a-In2O3, In atom (neighbours O at 2.03, 2.05, 2.15, 2.20 and 2.22 Å; nearest metal In at 3.12 Å; 2.31 Å from the defect) at an O vacancy (charge +2; the missing O was bonded to 4 In; nearest metals In at 1.9 Å, In at 2.3 Å, In at 2.6 Å, In at 2.8 Å and In at 3.0 Å) by r²SCAN (remark: such values missed their lab check, which had only other elements; a learned potential made the glass) => indium-115 quadrupolar coupling C_Q 234 MHz, asymmetry parameter of the nuclear quadrupole interaction 0.86